Computed values

LAK on r2SCAN geometries gives an O atom (of a hydroxyl; neighbours Zn at 2.05 Å (which has 4 O), In at 2.10 Å (5 O), Zn at 2.10 Å (4 O); H at 1.042 Å; 1.04 Å from the defect) at interstitial H (charge +1; as a hydroxyl; nearest metals Zn at 2.5 Å, In at 2.6 Å, Ga at 2.6 Å, Zn at 2.6 Å and Zn at 2.8 Å) in low-density amorphous InGaZnO4 (4.75 g/cm³) (remark: such values missed their lab check; a learned potential made the glass; includes a lasting rearrangement of the glass) a NQCC C_Q for ¹⁷O of 3.58 MHz and a η (EFG) of 0.68.